## V_O+H near the SiO<sub>2</sub>/relaxed Si<sub>0.5</sub>Ge<sub>0.5</sub>(001) interface, 0.0 Å from interface 1 on the amorphous SiO<sub>2</sub> side
DFT-HSE06 results
remark: one site in one model; this method missed its lab check
isotropic Ge-73 hyperfine coupling of the atom with the most spin (charge state 0): -118.6 MHz